When Nb on Si's site in zinc-blende GeSi [F-43m] (ordered model, charge -1, 2 unpaired electrons) is calculated with r²SCAN, the distance between Nb and its 4 nearest Ge neighbours is 2.53 Å and the spring constant along the Nb–Ge axis for each of the 4 nearest Ge atoms is 9.3 eV/Å².